Calculated properties

Calculations on SiSSe (space group C2/m) (at a pressure of 1 GPa) with rVV10 yield a lowest optical-branch frequency at the BZ center (negative for an imaginary mode) of 75.01 cm^-1.
With HSE06, we obtain for In<sub>7</sub>N<sub>2</sub>P<sub>4</sub>As (space group R3m) (-1.5% uniaxial deformation along [11-20]) a calculated smallest direct gap of 0.264 eV, an E<sub>strain</sub> of 1.091 meV per atom and a σ<sub>uniaxial</sub> (tensile > 0) of -1.374 GPa.
Calculations on Rb<sub>2</sub>CsKAg<sub>4</sub>Te<sub>4</sub> (space group C2/m) with PET-OMAD-S (machine-learned potential) yield a G<sub>H</sub> of 14.36 GPa, an E<sub>Hill</sub> of 36.13 GPa, a maximum phonon frequency at Γ (simulation cell) of 150.2 cm^-1, an alloy formation enthalpy from the P-3m1 parent compounds RbKAg<sub>2</sub>Te<sub>2</sub> and RbCsAg<sub>2</sub>Te<sub>2</sub> of 6.177 meV per atom, a Poisson's ratio ν<sub>H</sub> in the Hill approximation of 0.258 and a polycrystalline longitudinal sound velocity of 2.889 km s⁻¹.
With HSE06, we obtain for Ca6HfSe2S6 (space group Fm-3m) an E<sub>f</sub> of -2.18 eV/atom.
With LDA, we obtain for LiY2Ag (space group P4/mmm) a lowest optical-branch frequency at the BZ center (negative for an imaginary mode) of 88.81 cm^-1.
With TM, we obtain for Y2Cu2Ga (space group Cmmm) (remark: doubtful: it includes the strain energy of another functional's geometry) an E<sub>f</sub> of -0.38 eV/atom.
With r²SCAN, we obtain for GaAlN<sub>2</sub> (space group P-4m2) (-0.8% (001) biaxial strain) an E<sub>strain</sub> of 1.227 meV per atom and an average in-plane stress (tensile positive) of -2.304 GPa.
With LDA, we obtain for ZnIn<sub>2</sub>O<sub>4</sub> (space group Imma) a calculated smallest direct gap of 0.352 eV.
With vdW-DF-C09, we obtain for ZrVS4 (space group P2/m) a cell volume per atom of 18.9 Å³ per atom.
With revPBE0+SOC, we obtain for Cs<sub>2</sub>HfF<sub>6</sub> (space group P-3m1) a calculated band gap of 10.01 eV.
With GGA-PBEsol, we obtain for CoPt<sub>2</sub>Al<sub>4</sub> (space group R-3m) (+1.2% (0001) biaxial strain) a DOS near E<sub>F</sub> (about ±0.2 eV) of 0.191 states/eV per atom, an E<sub>strain</sub> of 4.154 meV per atom and an average in-plane stress (tensile positive) of 3.792 GPa.
With GGA-PBEsol, we obtain for CaScCu2Si2 (space group P-3m1) (on the lattice of CaScCu2Ge2) a lowest optical-branch frequency at the BZ center (negative for an imaginary mode) of 94.11 cm^-1.
Calculations on W<sub>3</sub>Se<sub>2</sub>Te<sub>4</sub> (space group P3m1) with r2SCAN+rVV10 yield a calculated band gap of 0.43 eV.
Calculations on CaAu2Ag2 (space group I4/mmm) with r²SCAN yield a DOS near E<sub>F</sub> (about ±0.2 eV) of 0.339 states/eV per atom, a direction-averaged Drude plasma frequency of 5.874 eV, a bare in-plane plasma frequency ω<sub>p</sub>,ab of 4.697 eV, an intraband plasma energy for polarisation parallel to the c axis of 7.707 eV, a ρ × λ (directional average) of 14.10 10⁻¹⁶ Ω m² and a basal-plane ρλ of 22.51 10⁻¹⁶ Ω m².
With LMBJ, we obtain for Pt<sub>2</sub>AgS<sub>3</sub> (space group P-3m1) an electron effective mass of 0.37 m₀.
Calculations on Ca<sub>2</sub>Rh (space group Fm-3m) with PET-OMAD-S (machine-learned potential) yield a cell volume per atom of 26.2 Å³ per atom.
Calculations on Mg<sub>3</sub>Te<sub>2</sub>S (space group Cc) (at a pressure of 1.5 GPa) with vdW-DF3-opt2 yield a cell volume per atom of 28.6 Å³ per atom.
With r²SCAN, we obtain for ZnPdCu<sub>2</sub> (space group P4/mmm) a DOS near E<sub>F</sub> (about ±0.4 eV) of 0.225 states/eV per atom and a maximum phonon frequency at Γ (simulation cell) of 246.5 cm^-1.
Calculations on In<sub>3</sub>P<sub>2</sub> (space group P-3m1) with GGA-PBEsol yield a lowest optical-branch frequency at the BZ center (negative for an imaginary mode) of 72.75 cm^-1.
With LDA, we obtain for CsNaMg2P2 (space group P4mm) a cell volume per atom of 25.4 Å³ per atom.
Calculations on B2 RuAl (space group Pm-3m) (+1.5% biaxial strain in the (110) plane, other dimensions held) with GGA-PBEsol (remark: without LO-TO splitting) yield a maximum zone-center phonon frequency (no LO-TO splitting) of 313 cm^-1.
With r²SCAN, we obtain for NbTa<sub>2</sub>Mo<sub>3</sub> (space group Cmm2) a crystal density of 12.28 g/cm^3, an average nearest-neighbour interatomic distance of 2.734 Å, an a-axis length of 3.201 Å, a length of lattice vector b of 4.601 Å, a lattice parameter c of 13.64 Å and a mean distance between the niobium site and the 14 closest atoms of 3.005 Å.
With optPBE-vdW, we obtain for Ga<sub>2</sub>Al<sub>3</sub>N<sub>3</sub>P<sub>2</sub> (space group R3m) a DOS near E<sub>F</sub> (about ±0.2 eV) of 0.067 states/eV per atom.
Calculations on CaMgGe (space group P4/nmm) with HSE06 (remark: without LO-TO splitting) yield a maximum zone-center phonon frequency (no LO-TO splitting) of 297 cm^-1.